At the r²SCAN+rVV10 level, a neutral B vacancy in Fe4Co3NiB4 in Amm2 (36-atom cell) shows a N(E) within ~0.4 eV of EF of 0.564 states/eV per atom, a degree of spin polarisation around EF of -50.45 %, a net spin magnetic moment per cell of 42.83 Bohr magnetons and a max. atomic spin moment ms of 2.745 Bohr magnetons.
At the r²SCAN+D3(BJ)+SOC level, Au substituting for Cu in CaCu2O3 in Pmmn (1 in 16) (remark: doubtful: the cells may differ in a second way, such as a distortion that only some of them made, so their differences needn't come from the stated change) shows a N(E) within ~0.4 eV of EF of 0.254 states/eV per atom.
At the OFR2 level, Ta6Nb2CN3 in P2/m, #10 shows a N(E) within ~0.4 eV of EF of 0.409 states/eV per atom.
According to DFT-r2SCAN, a neutral Mg interstitial in Mg3TiTa3N8 in R-3m (30-atom cell) has a N(E) within ~0.4 eV of EF of 0.243 states/eV per atom.
According to DFT-PBEsol, a neutral Sc-on-Pt antisite (next to 2 Si) in Sc3Pt7Si4 in P-1 (28-atom cell) has a N(E) within ~0.4 eV of EF of 0.490 states/eV per atom.
According to DFT-HSE06, Ru substituting for Mo in W2MoAl3N6 in P3m1 (1 in 4) (remark: doubtful: the cells may differ in a second way, such as a distortion that only some of them made, so their differences needn't come from the stated change) has a N(E) within ~0.4 eV of EF of 0.131 states/eV per atom, a degree of spin polarisation around EF of -5.77 %, a net spin magnetic moment per cell of 3.207 Bohr magnetons and a max. atomic spin moment ms of 0.451 Bohr magnetons.
At the DFT-r2SCAN level, the neutral Se self-interstitial (Se_i) in Zr5Sb3Se in P6_3/mcm, #193 (36-atom host supercell) shows a N(E) within ~0.4 eV of EF of 0.535 states/eV per atom.
According to TM, Ca at the Ti position (Ca_Ti) in 1T-TiSe2 in P-3m1, #164 (1 out of 9) (remark: doubtful: the average over energy may be far from the value at the Fermi level itself, and can even change the other way) has a N(E) within ~0.4 eV of EF of 0.287 states/eV per atom.
According to DFT-PBEsol, Cd substituting for Zn in Sc4Co3Zn in P4/mmm (1 in 4) has a N(E) within ~0.4 eV of EF of 0.589 states/eV per atom, a degree of spin polarisation around EF of 8.14 % and a max. atomic spin moment ms of 0.409 Bohr magnetons.
At the vdW-DF2 level, Sn substituting for V in ZnV2O4 in I41/amd (1 in 8) shows a N(E) within ~0.4 eV of EF of 0.486 states/eV per atom, a degree of spin polarisation around EF of 12.45 %, a net spin magnetic moment per cell of 2.677 Bohr magnetons and a max. atomic spin moment ms of 1.832 Bohr magnetons.
According to PBEsol+SOC, NbO (niobium oxide) in Pm-3m, #221 has a N(E) within ~0.4 eV of EF of 0.414 states/eV per atom.
At the SG4 level, a neutral Cu-on-Y antisite in Mg2Y2Cu in C2/c (30-atom cell) shows a N(E) within ~0.4 eV of EF of 0.848 states/eV per atom.
At the PBEsol+D3(BJ) level, Lu at the In position (Lu_In) in In-Bi compound InBi in P4/nmm, #129 (x_Lu = 25%) shows a N(E) within ~0.4 eV of EF of 0.509 states/eV per atom.
According to DFT-r2SCAN, I substituting for Te in CrPd5Te in P4/mmm (1 in 4) (remark: not the ground state) has a N(E) within ~0.4 eV of EF of 0.823 states/eV per atom, a degree of spin polarisation around EF of 58.04 %, a net spin magnetic moment per cell of 16.03 Bohr magnetons and a max. atomic spin moment ms of 3.664 Bohr magnetons.
At the DFT-r2SCAN level, Ru at the Fe position (Ru_Fe) (next to 8 Al) in Fe-Ga-Al compound Fe4GaAl3 in Pmmm, #47 (1 out of 16) (remark: doubtful) shows a N(E) within ~0.4 eV of EF of 0.723 states/eV per atom, a degree of spin polarisation around EF of -37.28 %, a net spin magnetic moment per cell of 16.92 Bohr magnetons and a max. atomic spin moment ms of 2.673 Bohr magnetons.
At the DFT-PBEsol level, the Sr-Ir-Cu-Ga compound Sr2IrCu3Ga4 in P-4m2, #115 shows a N(E) within ~0.4 eV of EF of 0.480 states/eV per atom.
At the DFT-r2SCAN level, Sc at the Zr position (Sc_Zr) in Zr-Ga-Al compound ZrGaAl2 in P4/mmm, #123 (1 out of 8) shows a N(E) within ~0.4 eV of EF of 0.400 states/eV per atom.
According to optB88-vdW, the Sr-Ca-Al compound Sr3CaAl8 in P3m1, #156 has a N(E) within ~0.4 eV of EF of 0.484 states/eV per atom.
At the WC level, the Y-Pd-Zn compound Y3Pd2Zn in P4/mmm, #123 shows a N(E) within ~0.4 eV of EF of 0.714 states/eV per atom.
At the DFT-PBEsol level, a neutral missing Pt atom (v_Pt) in Nb-Ru-Pt compound NbRu2Pt in P4/mmm, #123 (32-atom host supercell) shows a N(E) within ~0.4 eV of EF of 0.816 states/eV per atom.
At the BEEF-vdW level, Mn2Fe10Pt2CoNi in Imm2, #44 shows a N(E) within ~0.4 eV of EF of 0.797 states/eV per atom, a degree of spin polarisation around EF of -39.75 % and a max. atomic spin moment ms of 3.318 Bohr magnetons.
According to DFT-HSE06, Ge at the As position (Ge_As) (site 3 of 3) in Sc6PAs5 in C2/m, #12 (1 out of 20) has a N(E) within ~0.4 eV of EF of 0.108 states/eV per atom.
At the DFT-r2SCAN level, Cr at the Rh position (Cr_Rh) in CsCl-type RhIn in Pm-3m, #221 (1 out of 16) shows a N(E) within ~0.4 eV of EF of 0.449 states/eV per atom, a degree of spin polarisation around EF of 2.09 %, a net spin magnetic moment per cell of 2.057 Bohr magnetons and a max. atomic spin moment ms of 3.711 Bohr magnetons.
According to DFT (LDA), Hf substituting for Sr in SrRuRhP2 in I-4m2 (1 in 5) has a N(E) within ~0.4 eV of EF of 0.498 states/eV per atom.
According to DFT-PBEsol, Cl at the S position (Cl_S) in BaCu3S3 (barium copper sulfide) in R-3, #148 (1 out of 12) (remark: doubtful: the average over energy may be far from the value at the Fermi level itself, and can even change the other way) has a N(E) within ~0.4 eV of EF of 0.492 states/eV per atom.
According to BEEF-vdW, the La-Rh-In compound LaRh4In6 in I-42m, #121 has a N(E) within ~0.4 eV of EF of 0.564 states/eV per atom.
At the MS-PBEl level, Sn at the In position (Sn_In) in Ni9InSb2 (nickel indium antimonide) in P4/mmm, #123 (1 out of 4) shows a N(E) within ~0.4 eV of EF of 0.685 states/eV per atom.
At the DFT-r2SCAN level, Ga at the Al position (Ga_Al) in perovskite Ti3AlC (1 out of 8) shows a N(E) within ~0.4 eV of EF of 0.636 states/eV per atom.
At the DFT-r2SCAN level, Fe at the Ni position (Fe_Ni) (4-fold site) in Ca2RhNi3Sb4 (calcium rhodium nickel antimonide) in C222, #21 (1 out of 9) shows a N(E) within ~0.4 eV of EF of 0.538 states/eV per atom, a degree of spin polarisation around EF of -2.05 %, a net spin magnetic moment per cell of 3.154 Bohr magnetons and a max. atomic spin moment ms of 2.913 Bohr magnetons.
At the HISS level, Ge5Si4C in Imm2, #44 (remark: doubtful: the average over energy may be far from the value at the Fermi level itself, and can even change the other way) shows a N(E) within ~0.4 eV of EF of 0.010 states/eV per atom.
According to DFT-PBEsol, Ti5C3P2 in R-3m has a N(E) within ~0.4 eV of EF of 0.441 states/eV per atom.
At the r²SCAN+D3(BJ) level, Al at the Si position (Al_Si) (site 4 of 7) in GeSi7C7Sn in P3m1, #156 (1 out of 21) shows a N(E) within ~0.4 eV of EF of 0.066 states/eV per atom.